{"formula": "cubic NiMn3N", "sg": "Pm-3m, No. 221", "case": "-1.5% uniaxial strain along [001]", "xc": "PBEsol", "spin polarisation near the Fermi level [%]": 6.21, "largest spin moment on one atom [μB]": 1.838, "energy relative to the unstrained cell [meV/atom]": 2.230, "uniaxial stress, positive in tension [GPa]": -4.003}
{"formula": "PtPb", "sg": "P63/mmc", "xc": "PBEsol", "remark": "doubtful", "mean Fermi velocity [10⁵ m/s]": 8.182}
{"formula": "tetragonal RuHfSr2O6", "sg": "I4/m, No. 87", "case": "+0.8% uniaxial strain along [100]", "xc": "PBEsol", "magnetic moment [μB/atom]": 0.2}
{"formula": "NbV2W3", "sg": "Cmmm", "xc": "LDA", "volume [Å³/atom]": 15}
{"formula": "trigonal TiNbSe3Te", "sg": "P3m1, No. 156", "case": "+1.5% biaxial strain in the (0001) plane, other dimensions held", "xc": "r2SCAN", "remark": "doubtful: the average over energy may be far from the value at the Fermi level itself, and can even change the other way", "density of states within about 0.2 eV of the Fermi level [states/eV per atom]": 0.871}
{"formula": "As2Se3", "case": "2D form", "xc": "HSE06@PBE", "ionization potential [eV]": 5.6}
{"formula": "ε-HfH2", "sg": "I4/mmm, No. 139", "xc": "r2SCAN", "lowest optical phonon at the zone centre (negative if imaginary) [cm⁻¹]": 1019}
{"formula": "tetragonal TiHfO4", "sg": "I-4m2, No. 119", "case": "-2.4% biaxial strain in the (001) plane", "xc": "PBEsol", "lattice constant a [Å]": 3.785, "lattice constant c [Å]": 10.38, "density [g/cm³]": 6.485, "mean distance to the nearest neighbour [Å]": 1.964, "shortest distance from Hf to its first shell of neighbours [Å]": 1.987, "longest distance from Hf to its first shell of neighbours [Å]": 2.164, "lab value": "unstrained TiHfO4 (Pbcn): density = 7.21 g/cm³"}
{"formula": "orthorhombic Ti3SrBa2O9", "sg": "Pmm2, No. 25", "case": "+2% uniaxial strain along [010], other dimensions held", "xc": "rigid-ion Morse (force field)", "remark": "doubtful", "lowest optical phonon at the zone centre (negative if imaginary) [cm⁻¹]": 98.62}
{"formula": "CuIn", "sg": "Imma", "xc": "PBE", "density of states within about 0.2 eV of the Fermi level [states/eV per atom]": 0.295, "mean Fermi velocity [10⁵ m/s]": 10.32}
{"formula": "trigonal Hg6SSe5", "sg": "P3m1, No. 156", "xc": "PBEsol", "remark": "doubtful", "shear modulus (Hill average) [GPa]": 13.15, "Young's modulus (Hill average) [GPa]": 36.40, "elastic constant C11 [GPa]": 70.04, "elastic constant C12 [GPa]": 48.09, "elastic constant C13 [GPa]": 37.42, "elastic constant C33 [GPa]": 83.87}
{"formula": "hexagonal BaSi2", "sg": "P6/mmm, No. 191", "case": "at 1.5 GPa", "xc": "PBEsol", "density of states within about 0.2 eV of the Fermi level [states/eV per atom]": 0.556}